Calculated properties

We ran DFT (LDA) on Ni6 Pt3 Ta1 Ti2 (Pmm2, No. 25) and found that its volume per atom is 12.4 Å³/atom.
We ran DFT-PBE on Hg2CuTi-type Ti2CoSi and found that its volume per atom is 13.6 Å³/atom.
We ran GW (G₀W₀@PBE) on Al2 P1 Sb1 (P3m1, No. 156) (uniaxially strained by -1.5% along [11-20], zero transverse strain) and found that its calculated band-gap energy is 1.05 eV.
When Fe6PtGa (P4/mmm) is calculated with PBE+rVV10L, the magnetization M is 1.85 Bohr magnetons per atom.